Calculated properties

With LDA on r2SCAN+rVV10 geometries, we obtain for a free-standing HfO2 slab (parent phase: tetragonal P42/nmc, orientation: (101), cation layers: 6) (indexed on a 3.6 × 3.6 × 5.2 Å cell, bare, doped with 1 Al for Hf and 1 interstitial H per 45 Å² cell, dopants in the second cation layer) (remark: not checked against measurements; the doped film is only metastable) a solution energy (taking up corundum and H2O and giving off monoclinic HfO2) of 0.694 eV per Al and a change on doping in the vacuum-level step (face near the dopants minus far face) of -0.22 eV.

With one-shot HSE06 on r2SCAN+rVV10 orbitals and geometries, we obtain for a Pca2_1 ZrO2 (100) slab in vacuum (6 cation layers) (polar axis c, 1×2 cell, bare, doped with 1 Al for Zr and 1 interstitial H per 51 Å² cell, dopants in the second cation layer) (remark: not checked against measurements; the doped film is only metastable) a solution energy (taking up corundum and H2O and giving off monoclinic ZrO2) of 0.430 eV per Al.